C₆H₁₂Cl₂HgN₄O₃ (P1̄) / r2SCAN+rVV10 / energy above hull (E_hull) 158 meV atom⁻¹ / cohesive energy of the solid 4.23 eV per atom / mass per unit volume 2.65 g/cm³ / SOC-corrected formation energy -0.468 eV per atom